alpha-zirconium (10-10) surface (P6_3/mmc, hexagonal), 16.5 Å film by DFT (PBEsol) => density of states within about 0.2 eV of the Fermi level 1.204 states/eV per atom
BC8 elemental tin (1 1 0) surface, 8.4 Å film, hydrogen-capped by DFT (PBEsol) => calculated band gap 0.2 eV [measured: bulk Sn (α): band gap 0.0 eV (300 K, direct)]
hexagonal HfCoGa (10-10) surface (P-62m, hexagonal), 17.9 Å film by DFT (LDA) => work function 4.0 eV
body-centered cubic molybdenum (1 1 0) surface, 4.5 Å film by DFT (r2SCAN) => calculated band gap 0.0 eV [measured: bulk Mo (Im-3m): band gap 0 eV (a metal, no gap)]